Q: What does HSE06 give for CaSn2Cl6 (Amm2)?
A: The calculated band gap is 3.76 eV.